Computed values

formula & symmetry & case & theory & remark & result \\
\hline
bare Ge(100), with buckled dimers (p(2×2)) & - & C atom (in CH3; bonded to 3 H, and to Ge of the surface) of reacted GaMe3 (split into C2H6Ga (on Ge) and CH3 (on Ge)), coverage 0.78 per nm² & PBEsol ΔSCF on r2SCAN+rVV10 geometries & not checked against measurements; other products may be lower & core-level C 1s binding-energy shift (relative to C bonded to 3 H and Ga in gaseous GaMe3) -1.08 eV \\
alpha-alumina & R-3c, #167 & Se dopant on an O site (Se_{O}), spin state with total moment 1 μB for defect charge +3 and 0 μB for defect charge +2, metastable form of the defect at charge +3 & DFT-r2SCAN & one charge is never the lowest (negative U); such values missed their lab check & emission width at 0 K (electron capture at charge +3) 0.70 eV \\
oxygen–krypton neutral-atom pair in isolation & - & lowest-energy state found, classical scattering from the repulsive branch, as a function of c.m. collision energy & scalar-relativistic r2SCAN & not checked against measurements & momentum-transfer cross section (at 100 eV) 2.59 Å²; momentum-transfer cross section (at 300 eV) 1.57 Å²; momentum-transfer cross section (at 1000 eV) 0.741 Å²; momentum-transfer cross section (at 3000 eV) 0.329 Å² \\
non-crystalline SiO2 with 4.1 surface OH groups per square nanometer & - & reaction [C4H9O3P]H* + MoF6 → [C4H9O3P]MoF5* + HF at a full inhibitor layer of butylphosphonic acid (bound by BuPO3H2 + OH* → PC4H10O3* + H2O; 3.4 per nm²), less one molecule per cell,, simulation cell cross-section 1.45 nm² & optB88-vdW//r2SCAN+rVV10 & not checked against measurements; a higher saddle may lie on the way; from a constrained structure, not a true saddle; one patch of a glass that a learned potential made; the products lie above the transition state; the slab has a lower form; the top may be a constrained point on the way into the layer & transition-state energy (relative to the separated reactants) -0.28 eV \\
Σ7 (321)[-111] symmetric tilt grain boundary in bcc Mo & - & pulled along its normal at 0 K with the lateral lattice held, 30-site bicrystal 2.7 Å across at its narrowest with boundaries 13 Å apart, 450 eV cutoff, strain counted from the clean bicrystal's length & DFT-r2SCAN & - & distance between the Mo-Mo neighbours that the load stretches most (at 0% strain) 2.82 Å; radius of the largest void, to the nearest nucleus (at 0% strain) 2.0 Å \\
wz-ZnO with a cation-site Cd concentration of 25% & - & single-domain (0001) epitaxial film, +3% biaxial strain, alloy modeled by one Zn36Cd12O48 SQS & r2SCAN+rVV10 & this method missed its lab check & piezoelectric constant d33,f of a clamped film (along its normal) 15.86 pm/V \\
amorphous-phase Mo30Si45N25 & - & melt-quenched, static structure & LDA + Kubo-Greenwood on PBEsol geometries & the same calculation in r2SCAN missed its lab check on glasses; the true value may be far higher, owing to localization; such Si-rich glasses come out far too low; a learned potential made the glass & residual resistivity 433 μΩ cm \\
B2 MgTl & Pm-3m, #221 & r2SCAN lattice parameters and atomic positions & HSE06 + Boltzmann transport with a constant relaxation time & the same calculation in r2SCAN missed its lab check on Hall coefficients for a constant mean free path & ordinary weak-field Hall coefficient at 295 K (negative if electron-like) -0.425 ×10⁻¹⁰ m³/C \\
amorphous Si3N4 surface with 4.3 NH2 nm⁻² and 4.3 NH nm⁻² & - & reaction [CH3O3S]* + Ru(tmm)(CO)3 → [CH3O3S]Ru(tmm)(CO)2* + CO (Ru(tmm)(CO)3 = tricarbonyl(trimethylenemethane)ruthenium) at a full inhibitor layer of methanesulfonic acid (bound by MeSO3H + NH2* → CH3SO3* + NH3; 3.4 per nm²), less one molecule per cell,, simulation cell cross-section 1.16 nm² & rev-vdW-DF2//r2SCAN+rVV10 & not checked against measurements; an unconfirmed saddle; its edge-sharing tetrahedra may be unusually reactive; one patch of a glass that a learned potential made; the slab has a lower form & transition-state energy (relative to the separated reactants) 1.32 eV; activation barrier (from the adsorbed state) 1.90 eV \\
4H-SiC & P63mc & C on Si's site next to P on Si's site, 4H polytype, charge +1, on the Si site with 4 C at 1.88 to 1.89 Å, atom: P with 4 C at 1.81 to 1.87 Å, part of the defect & DFT-r2SCAN & - & Bader charge of P (ground state) 2.15 e \\
interstitial H atom near the interface of a GeO2 layer on Ge(001) & - & host a-GeO2, depth from interface 1: 2.4 Å, bonded neighbors: 1 O at q = +1, 1 O at q = -1 & TASK & one site in one model; one charge is only metastable; the H stays a proton, with its electrons on the stack's own atoms; its depth differs with its charge; the same calculation in HSE06 missed its lab check & transition level above valence band of Ge (+1/0) -0.76 eV \\
amorphous InGaZnO4 (cooled at 270 K/ps) & - & Ga atom (neighbours O at 1.83, 1.86, 1.88 and 1.95 Å; nearest metal Ga at 2.96 Å; 2.15 Å from the defect) at an O vacancy (charge +2; the missing O was bonded to 1 In, 2 Ga and 1 Zn; nearest metals Ga at 2.1 Å, In at 2.2 Å, Ga at 2.3 Å, Zn at 2.4 Å and Ga at 3.6 Å) & DFT-r2SCAN & not checked against measurements; a learned potential made the glass; without the cell's charged background, about 0.2 eV higher per unit of positive charge; with the core hole its sign may differ & initial-state Ga 1s binding-energy shift (relative to its element's mean in the defect-free film) 0.95 eV; initial-state Ga 1s binding-energy shift (relative to the same atom without the defect) 1.04 eV \\